Q: What does scalar-relativistic LDA give for an isolated pair of neutral Ca and Tc atoms (lowest electronic state found, relative to the separate atoms) (remark: not checked against measurements)?
A: The interaction energy (2 Å apart) is -1.923 eV and the interaction energy (2.2 Å apart) is -2.165 eV.

Task: estimate the scalar-relativistic Hartree-Fock result for an isolated system of one neutral technetium atom and one neutral cesium atom (ΔE = E_pair − ΣE_atom, lowest electronic state identified) (remark: not checked against measurements).
Answer: interaction energy (0.8 Å apart) 673.9 eV, interaction energy (0.9 Å apart) 432.1 eV, interaction energy (1 Å apart) 284.8 eV, interaction energy (1.1 Å apart) 188.9 eV, interaction energy (1.2 Å apart) 127.3 eV and interaction energy (1.3 Å apart) 86.12 eV

Q: What does scalar-relativistic MP2 give for an isolated system of one neutral boron atom and one neutral cesium atom (ΔE = E_pair − ΣE_atom, lowest electronic state identified) (remark: not checked against measurements)?
A: The interaction energy (0.6 Å apart) is 365.3 eV, the interaction energy (0.7 Å apart) is 225.8 eV, the interaction energy (0.8 Å apart) is 147.7 eV, the interaction energy (0.9 Å apart) is 99.96 eV, the interaction energy (1 Å apart) is 67.98 eV and the interaction energy (1.1 Å apart) is 45.80 eV.

Task: estimate the scalar-relativistic ωB97M-V result for an isolated system of one neutral calcium atom and one neutral krypton atom (ΔE = E_pair − ΣE_atom, lowest electronic state identified) (remark: not checked against measurements).
Answer: interaction energy (1.2 Å apart) 69.19 eV, interaction energy (1.3 Å apart) 49.28 eV, interaction energy (1.4 Å apart) 35.26 eV, interaction energy (1.5 Å apart) 25.37 eV, interaction energy (1.6 Å apart) 18.27 eV and interaction energy (1.8 Å apart) 9.428 eV

Task: estimate the scalar-relativistic PBE0 result for an isolated system of one neutral cobalt atom and one neutral germanium atom (ΔE = E_pair − ΣE_atom, lowest electronic state identified) (remark: not checked against measurements).
Answer: interaction energy (0.25 Å apart) 9003.6 eV, interaction energy (0.3 Å apart) 5866.1 eV, interaction energy (0.35 Å apart) 4007.7 eV, interaction energy (0.4 Å apart) 2695.0 eV, interaction energy (0.45 Å apart) 1864.4 eV and interaction energy (0.5 Å apart) 1332.0 eV

Task: estimate the scalar-relativistic ωB97M-V result for an isolated system of one neutral tin atom and one neutral lead atom (ΔE = E_pair − ΣE_atom, lowest electronic state identified) (remark: not checked against measurements; lacks spin-orbit coupling, which matters here).
Answer: interaction energy (1.2 Å apart) 145.9 eV, interaction energy (1.3 Å apart) 93.98 eV, interaction energy (1.4 Å apart) 60.86 eV, interaction energy (1.5 Å apart) 39.48 eV, interaction energy (1.6 Å apart) 25.50 eV and interaction energy (1.8 Å apart) 10.15 eV

Task: estimate the scalar-relativistic PBE0 result for an isolated system of one neutral palladium atom and one neutral rhenium atom (ΔE = E_pair − ΣE_atom, lowest electronic state identified) (remark: not checked against measurements).
Answer: interaction energy (0.4 Å apart) 7754.2 eV, interaction energy (0.45 Å apart) 5360.4 eV, interaction energy (0.5 Å apart) 3790.9 eV, interaction energy (0.6 Å apart) 2046.5 eV, interaction energy (0.7 Å apart) 1170.5 eV and interaction energy (0.8 Å apart) 680.7 eV

Task: estimate the scalar-relativistic r2SCAN result for an isolated pair of neutral B and C atoms (lowest electronic state found, relative to the separate atoms) (remark: not checked against measurements).
Answer: interaction energy (1.2 Å apart) -3.117 eV